DFT results

Compound; Symmetry; System; Method; Remark; Result
Cd1 Cu2 S3 Se1 Si1; Cm, No. 8; (010) slab, thickness t = 3.9 Å; HISS; -; E_vac − E_CBM 3.5 eV
Bi1 Fr1 Na2; Pmmn, No. 59; (100) slab, thickness t = 8.2 Å; DFT (r2SCAN); -; surface energy 0.3 J/m2
ZrNiSi2; Cmcm; Al substituting for Ni, 1 in 8; BLYP; doubtful: it includes the strain energy of another functional's geometry; substitution energy E_sub 2.9 eV
cubic potassium hexabromoiridate(IV); -; neutral Ir vacancy defect (Vac_Ir), 36-atom supercell, referenced to the pure elements; r2SCAN+SOC; doubtful: it includes the strain energy of another functional's geometry; defect formation energy 5.0 eV
Co1 Cu2 Ni3; -; (0001) slab, approximately 12 Å thick; DFT (r2SCAN); -; work function φ 5.2 eV
CaZn2AlSi; I-4m2; (100) surface, 4.0 Å film; DFT-PBEsol; -; surface energy 1.0 J/m2
Ag1 Sr5 Zn4; P4/mmm, No. 123; (101) slab, thickness t = 7.5 Å; HISS; doubtful: it includes the strain energy of another functional's geometry; surface energy 0.6 J/m2
Au1 Br2 Cu1 I4 Rb2; Fmmm, No. 69; -; hybrid DFT (HSE06); doubtful: the cell and its end members may not have kept one structure; mixing energy relative to Rb2CuAuI6 and Rb2CuAuBr6 in the I4/mmm structure 12.42 meV per atom
1T''-niobium ditelluride; -; Mg substitutional on Nb (Mg_Nb) (site 2 of 2), 1/9 substitution; DFT-PBEsol; -; N(E) within ~0.4 eV of EF 0.522 states/eV per atom
Zr3Nb2N5; C2/m; (110) surface, 12.0 Å film; WC; doubtful: it includes the strain energy of another functional's geometry; surface energy 2.6 J/m2
Ba2ScBiO2Te3; Cm; -; SevenNet-0 (machine-learned potential); -; mean atomic volume 29 A^3/atom
Fe1 Mn1 Ni14; P4/mmm, No. 123; neutral Ni vacancy defect (Vac_Ni) (site 1 of 5), 32-atom supercell, referenced to the pure elements; SevenNet-l3i5 (machine-learned potential); -; defect formation energy 1.2 eV